Simulation summary

crystal	symmetry	case	method	remark	result
RbSc(CO3)2	C2/c	-	G0W0 with the Bethe-Salpeter equation (from r2SCAN)	estimated for the indirect exciton, with the direct one at 5.80 eV	theoretical G0W0+BSE optical gap 5.52 eV
NiCoMnMo4B7N7S8Cl6	P3	-	r2SCAN+rVV10	-	magnetic moment per atom 0.00 Bohr magnetons per atom
Cu5GaO4	P-3m1	-	r2SCAN	-	theoretical density 6.32 g cm⁻³; E_hull (compound itself excluded from the hull) 48 meV atom⁻¹; cohesive energy 4.23 eV/atom; Fermi-level density of states 0.17 per eV per atom
Na10Ni7Al12O36	C2	-	r2SCAN	-	theoretical Eg^dir 1.84 eV
Y2Ti3B2	P21/c	-	r2SCAN	-	cell volume per atom 17.9 Å³ per atom
CdGa6GeAs8	Imm2	(031) slab	r2SCAN	-	surface energy γ 0.75 J/m2
CaMn2Co5	R3m	-	r2SCAN	-	cell volume per atom 15.5 Å³ per atom
TiMnRu2Si2	P-3m1	(10-12) slab, no spin	PBEsol	-	surface energy γ 2.73 J/m2